1. TiCoPd (C2/m): r2SCAN elastic constant (C11) 279 GPa, elastic constant (C12) 123 GPa, elastic constant (C13) 134 GPa, elastic constant (C22) 202 GPa, elastic constant (C23) 150 GPa, elastic constant (C33) 242 GPa
2. Co2DyGe2 (I4/mmm, No. 139): r2SCAN elastic constant (C11) 213 GPa, elastic constant (C12) 61.2 GPa, elastic constant (C13) 92.3 GPa, elastic constant (C33) 212 GPa, elastic constant (C44) 81.6 GPa, elastic constant (C66) 79.3 GPa
3. Ba<sub>2</sub>BiPdO<sub>6</sub> (C2/m): r2SCAN elastic constant (C11) 115 GPa, elastic constant (C12) 63.5 GPa, elastic constant (C13) 58.3 GPa, elastic constant (C22) 184 GPa, elastic constant (C23) 89.8 GPa, elastic constant (C33) 212 GPa
4. α-Cs3Sb2Cl9 (P-3m1): r2SCAN+rVV10 elastic constant (C11) 24.7 GPa, elastic constant (C12) 9.4 GPa, elastic constant (C13) 10.2 GPa, elastic constant (C33) 32.7 GPa, elastic constant (C44) 8.9 GPa, elastic constant (C14) 0.7 GPa
5. Rh<sub>3</sub>PdGa<sub>2</sub> (Pmc2<sub>1</sub>): r2SCAN elastic constant (C44) 52.7 GPa, elastic constant (C55) 74.7 GPa, elastic constant (C66) 89.0 GPa
6. C14H6AgN7O3 (Cm): r2SCAN+rVV10 elastic constant (C44) 6.8 GPa, elastic constant (C55) 4.0 GPa, elastic constant (C66) 2.2 GPa, elastic constant (C15) 1.2 GPa, elastic constant (C25) 1.1 GPa, elastic constant (C35) 4.6 GPa
7. SrZnSn(PO<sub>4</sub>)<sub>2</sub> (P-1): r2SCAN elastic constant (C44) 27.2 GPa, elastic constant (C55) 28.4 GPa, elastic constant (C66) 31.0 GPa, elastic constant (C14) 5.7 GPa, elastic constant (C15) -24.4 GPa, elastic constant (C16) -16.2 GPa
8. MgAu<sub>4</sub>Al (C2/m): r2SCAN elastic constant (C44) 49.3 GPa, elastic constant (C55) 38.2 GPa, elastic constant (C66) 55.1 GPa, elastic constant (C15) -6.5 GPa, elastic constant (C25) -1.3 GPa, elastic constant (C35) 24.2 GPa
9. MoPt2-type VPt<sub>2</sub> (Immm): r2SCAN elastic constant (C44) 163 GPa, elastic constant (C55) 78.1 GPa, elastic constant (C66) 154 GPa
10. Sc<sub>3</sub>CoCu<sub>2</sub> (Cmmm): r2SCAN elastic constant (C11) 162 GPa, elastic constant (C12) 61.1 GPa, elastic constant (C13) 65.8 GPa, elastic constant (C22) 159 GPa, elastic constant (C23) 64.9 GPa, elastic constant (C33) 153 GPa
11. YPd2Sb (Fm-3m): r2SCAN (remark: elastically unstable) elastic constant (C11) 106 GPa, elastic constant (C12) 119 GPa, elastic constant (C44) 36.5 GPa
12. C<sub>2</sub>H<sub>2</sub>BrN<sub>3</sub>Zn (P2<sub>1</sub>/c): r2SCAN+rVV10 elastic constant (C11) 20.4 GPa, elastic constant (C12) 15.4 GPa, elastic constant (C13) 7.7 GPa, elastic constant (C22) 27.0 GPa, elastic constant (C23) 11.6 GPa, elastic constant (C33) 22.9 GPa
13. CuZnGa<sub>4</sub> (I4/mcm): r2SCAN elastic constant (C11) 142 GPa, elastic constant (C12) 29.5 GPa, elastic constant (C13) 57.1 GPa, elastic constant (C33) 174 GPa, elastic constant (C44) 36.5 GPa, elastic constant (C66) 36.2 GPa
14. (O<sub>2</sub>)SnF<sub>5</sub> (C2): r2SCAN+rVV10 elastic constant (C44) 4.7 GPa, elastic constant (C55) 14.0 GPa, elastic constant (C66) 10.9 GPa, elastic constant (C15) 6.0 GPa, elastic constant (C25) -1.9 GPa, elastic constant (C35) 5.9 GPa
15. Ti3CSe3 (P21/m): r2SCAN elastic constant (C44) 57.0 GPa, elastic constant (C55) 45.7 GPa, elastic constant (C66) 53.2 GPa, elastic constant (C15) 0.1 GPa, elastic constant (C25) 0.5 GPa, elastic constant (C35) 3.4 GPa
16. Y<sub>2</sub>IrSi<sub>3</sub> (Fmmm): r2SCAN elastic constant (C44) 92.8 GPa, elastic constant (C55) 57.5 GPa, elastic constant (C66) 55.4 GPa
17. C<sub>10</sub>H<sub>16</sub>N<sub>2</sub>S<sub>2</sub> (C2/c): r2SCAN+rVV10 elastic constant (C46) 2.8 GPa
18. RbFeBP<sub>2</sub>O<sub>8</sub>(OH) (P2<sub>1</sub>/c): r2SCAN+U elastic constant (C11) 98.1 GPa, elastic constant (C12) 21.6 GPa, elastic constant (C13) 39.4 GPa, elastic constant (C22) 59.6 GPa, elastic constant (C23) 33.1 GPa, elastic constant (C33) 126 GPa
19. Ba<sub>6</sub>Bi<sub>3</sub>O (Cmc2<sub>1</sub>): r2SCAN+rVV10 elastic constant (C11) 34.0 GPa, elastic constant (C12) 15.6 GPa, elastic constant (C13) 16.4 GPa, elastic constant (C22) 35.3 GPa, elastic constant (C23) 16.7 GPa, elastic constant (C33) 40.3 GPa
20. ordered Hg<sub>0.8</sub>Cd<sub>0.2</sub>Te (P3m1): r2SCAN+rVV10 elastic constant (C11) 60.6 GPa, elastic constant (C12) 37.2 GPa, elastic constant (C13) 28.7 GPa, elastic constant (C33) 73.3 GPa, elastic constant (C44) 10.5 GPa, elastic constant (C14) 0.0 GPa
21. β-Hf<sub>2</sub>O(PO<sub>4</sub>)<sub>2</sub>: r2SCAN elastic constant (C44) 62.5 GPa, elastic constant (C55) 62.2 GPa, elastic constant (C66) 45.6 GPa
22. L21 Pd<sub>2</sub>TiAl: r2SCAN elastic constant (C11) 189 GPa, elastic constant (C12) 163 GPa, elastic constant (C44) 58.8 GPa
23. kröhnkite-type Na<sub>2</sub>Fe(SO<sub>4</sub>)<sub>2</sub>·2H<sub>2</sub>O: r2SCAN+U elastic constant (C11) 78.7 GPa, elastic constant (C12) 26.5 GPa, elastic constant (C13) 39.2 GPa, elastic constant (C22) 70.3 GPa, elastic constant (C23) 27.6 GPa, elastic constant (C33) 87.7 GPa
24. C<sub>14</sub>H<sub>15</sub>ClO<sub>2</sub> (P2<sub>1</sub>): r2SCAN+rVV10 elastic constant (C11) 15.0 GPa, elastic constant (C12) 5.5 GPa, elastic constant (C13) 6.6 GPa, elastic constant (C22) 19.8 GPa, elastic constant (C23) 8.2 GPa, elastic constant (C33) 18.0 GPa